DFT results

RPBE predicts that Si2GeO6 (C2) has a mixing energy relative to SiO₂ and GeO₂ in the P3221 structure of 12.32 meV per atom.